First-principles data

PET-OMAD-S (machine-learned potential) predicts that TaNb3CN (Imm2, No. 44) has a shear modulus (Hill average) of 77.70 GPa, a Young's modulus (Hill average) of 207.6 GPa, a Poisson's ratio (Hill average) of 0.336, a longitudinal speed of sound in a polycrystal of 5.656 km/s, a transverse speed of sound in a polycrystal of 2.810 km/s and an elastic Debye temperature of 392.8 K.
PET-OMat-S (machine-learned potential) gives Rb2CsKAg4S4 (C2/m) a shear modulus (Hill average) of 15.85 GPa, a Young's modulus (Hill average) of 40.47 GPa, a Poisson's ratio (Hill average) of 0.277, a longitudinal speed of sound in a polycrystal of 3.409 km/s, a transverse speed of sound in a polycrystal of 1.895 km/s and an elastic Debye temperature of 206.2 K.
PET-OMAD-S (machine-learned potential) gives TiNb3W2Al2 (I4mm, No. 107) a shear modulus (Hill average) of 71.62 GPa, a Young's modulus (Hill average) of 187.7 GPa, a highest zone-centre vibration of the computed cell of 325.3 cm⁻¹, an energy of mixing from Ti2WAl and Nb2WAl in the P4/mmm structure of -12.97 meV/atom, a Poisson's ratio (Hill average) of 0.311 and a longitudinal speed of sound in a polycrystal of 5.239 km/s.
HSE06+D3(BJ) predicts that BiSb3S4Br4 (P1, No. 1) has a shear modulus (Hill average) of 16.11 GPa, a Young's modulus (Hill average) of 40.06 GPa, a highest zone-centre vibration of the computed cell of 336.8 cm⁻¹, an energy of mixing from SbSBr and BiSBr in the C2/m structure of -3.261 meV/atom and a Poisson's ratio (Hill average) of 0.243.
EAM (force field) gives TaMoCo6 (P4/mmm, No. 123) a shear modulus (Hill average) of 54.90 GPa, a Young's modulus (Hill average) of 150.0 GPa, an elastic constant C11 of 216.2 GPa, an elastic constant C12 of 171.0 GPa, an elastic constant C13 of 175.2 GPa and an elastic constant C33 of 203.0 GPa.
MACE-MPA-0 (machine-learned potential) gives In4Al2P3Sb3 (P3m1) a shear modulus (Hill average) of 22.18 GPa, a Young's modulus (Hill average) of 58.57 GPa, an elastic constant C11 of 90.37 GPa, an elastic constant C12 of 39.61 GPa, an elastic constant C13 of 34.17 GPa and an elastic constant C33 of 93.14 GPa.
SevenNet-0 (machine-learned potential) gives MnCu2SnTe3Se (Cm, No. 8) a shear modulus (Hill average) of 11.29 GPa, a Young's modulus (Hill average) of 31.34 GPa, a Poisson's ratio (Hill average) of 0.388, a longitudinal speed of sound in a polycrystal of 3.324 km/s, a transverse speed of sound in a polycrystal of 1.424 km/s and an elastic Debye temperature of 157.0 K.
EAM (force field) gives WCu2Al (P4mm, No. 99) a shear modulus (Hill average) of 41.11 GPa, a Young's modulus (Hill average) of 109.7 GPa, an elastic constant C11 of 155.0 GPa, an elastic constant C12 of 81.17 GPa, an elastic constant C13 of 95.62 GPa and an elastic constant C33 of 138.8 GPa.
SevenNet-l3i5 (machine-learned potential) gives NbTiMo4 (Cmmm, No. 65) a shear modulus (Hill average) of 41.96 GPa, a Young's modulus (Hill average) of 118.0 GPa, a Poisson's ratio (Hill average) of 0.407, a longitudinal speed of sound in a polycrystal of 5.474 km/s, a transverse speed of sound in a polycrystal of 2.172 km/s and an elastic Debye temperature of 288.9 K.
SevenNet-l3i5 (machine-learned potential) predicts that Ta3Nb2Au (P4/mmm, No. 123) (remark: doubtful: it relaxed to a cell whose proportions differ from the given one's by over 8%) has a shear modulus (Hill average) of 31.60 GPa, a Young's modulus (Hill average) of 89.78 GPa, an elastic constant C11 of 226.6 GPa, an elastic constant C12 of 165.6 GPa, an elastic constant C13 of 174.6 GPa and an elastic constant C33 of 214.1 GPa.
SevenNet-l3i5 (machine-learned potential) gives FeCo2In2Ga2 (Fmmm) a shear modulus (Hill average) of 43.17 GPa, a Young's modulus (Hill average) of 114.1 GPa, a highest zone-centre vibration of the computed cell of 283.8 cm⁻¹, an energy of mixing from FeCo2In4 and FeCo2Ga4 in the I4/mmm structure of 50.42 meV/atom, a Poisson's ratio (Hill average) of 0.322 and a longitudinal speed of sound in a polycrystal of 4.444 km/s.
PBEsol gives Cs2AcLaS3O (Pm, No. 6) a shear modulus (Hill average) of 18.54 GPa, a Young's modulus (Hill average) of 47.22 GPa, a Poisson's ratio (Hill average) of 0.274, a longitudinal speed of sound in a polycrystal of 3.438 km/s and a transverse speed of sound in a polycrystal of 1.919 km/s.
PET-MAD-S 1.6 (machine-learned potential) gives HfZr4Zn (P4/mmm) a shear modulus (Hill average) of 29.92 GPa, a Young's modulus (Hill average) of 80.13 GPa, an elastic constant C11 of 127.9 GPa, an elastic constant C12 of 47.73 GPa, an elastic constant C13 of 75.44 GPa and an elastic constant C33 of 93.84 GPa.
MACE-MPA-0 (machine-learned potential) gives VCu3 (Pm-3m, No. 221) a shear modulus (Hill average) of 43.01 GPa, a Young's modulus (Hill average) of 115.6 GPa, an elastic constant C11 of 142.8 GPa, an elastic constant C12 of 113.9 GPa, an elastic constant C44 of 85.76 GPa and a Poisson's ratio (Hill average) of 0.344.
LDA gives Sc2SSe2 (Immm, No. 71) a shear modulus (Hill average) of 39.80 GPa, a Young's modulus (Hill average) of 98.51 GPa, a Poisson's ratio (Hill average) of 0.238, a longitudinal speed of sound in a polycrystal of 5.157 km/s, a transverse speed of sound in a polycrystal of 3.025 km/s and an elastic Debye temperature of 359.8 K.
PBEsol gives Sr2AlVO6 (Fm-3m) a shear modulus (Hill average) of 119.6 GPa, a Young's modulus (Hill average) of 295.5 GPa, an elastic constant C11 of 314.2 GPa, an elastic constant C12 of 122.3 GPa and an elastic constant C44 of 138.5 GPa.
PET-OMat-S (machine-learned potential) gives In3GaN2As2 (Cmm2, No. 35) a shear modulus (Hill average) of 30.01 GPa, a Young's modulus (Hill average) of 79.59 GPa, a Poisson's ratio (Hill average) of 0.326, a Vickers hardness (empirical estimate) of 4.532 GPa, a longitudinal speed of sound in a polycrystal of 4.433 km/s and a transverse speed of sound in a polycrystal of 2.253 km/s.
PET-MAD-S 1.6 (machine-learned potential) predicts that Rb2ZnGeSe4 (I-42m, No. 121) has a shear modulus (Hill average) of 14.85 GPa, a Young's modulus (Hill average) of 37.13 GPa, an elastic constant C11 of 42.38 GPa, an elastic constant C12 of 13.12 GPa, an elastic constant C13 of 8.84 GPa and an elastic constant C33 of 84.17 GPa.
PET-OMAD-S (machine-learned potential) predicts that In2GaAs2Sb (Cm, No. 8) has a shear modulus (Hill average) of 25.08 GPa, a Young's modulus (Hill average) of 64.67 GPa, a Poisson's ratio (Hill average) of 0.289, a Vickers hardness (empirical estimate) of 3.786 GPa, a longitudinal speed of sound in a polycrystal of 3.888 km/s and a transverse speed of sound in a polycrystal of 2.116 km/s.
MACE-MPA-0 (machine-learned potential) gives NaScTiPbO6 (R3) a shear modulus (Hill average) of 56.91 GPa, a Young's modulus (Hill average) of 148.6 GPa, an elastic constant C11 of 223.9 GPa, an elastic constant C12 of 103.1 GPa, an elastic constant C13 of 76.61 GPa and an elastic constant C33 of 192.2 GPa.
Stillinger-Weber (force field) predicts that Hg6S3Se2Te (P31m) has a shear modulus (Hill average) of 20.19 GPa, a Young's modulus (Hill average) of 54.22 GPa, an elastic constant C11 of 86.33 GPa, an elastic constant C12 of 45.69 GPa, an elastic constant C13 of 40.80 GPa and an elastic constant C33 of 89.61 GPa.
PBEsol predicts that Al2In2AsBi3 (Pmm2, No. 25) has a shear modulus (Hill average) of 20.11 GPa, a Young's modulus (Hill average) of 52.27 GPa, a highest zone-centre vibration of the computed cell of 308.4 cm⁻¹, an energy of mixing from Al4AsBi3 and In4AsBi3 in the Pmm2 structure of 4.716 meV/atom, a Poisson's ratio (Hill average) of 0.300 and a longitudinal speed of sound in a polycrystal of 3.326 km/s.
PBEsol gives CaF2 (Fm-3m) (started as fluorite) a shear modulus (Hill average) of 42.19 GPa, a Young's modulus (Hill average) of 108.9 GPa, an elastic constant C11 of 166.6 GPa, an elastic constant C12 of 46.84 GPa and an elastic constant C44 of 33.28 GPa. In the lab, it shows a shear modulus of 42.4 GPa (fluorite, 298 K, Voigt-Reuss-Hill average), a Young's modulus of 96 GPa, a C11 of 165 GPa (293 K), a C12 of 43.98 GPa (single crystal, 298 K) and a C44 of 33.8 GPa (single crystal, 295.5 K).
PET-MAD-S 1.6 (machine-learned potential) predicts that Ta2Nb3W (Cm, No. 8) has a shear modulus (Hill average) of 33.08 GPa, a Young's modulus (Hill average) of 91.33 GPa, a highest zone-centre vibration of the computed cell of 191.8 cm⁻¹, an energy of mixing from Ta5W and Nb5W in the C2/m structure of 2.938 meV/atom, a Poisson's ratio (Hill average) of 0.381 and a longitudinal speed of sound in a polycrystal of 3.658 km/s.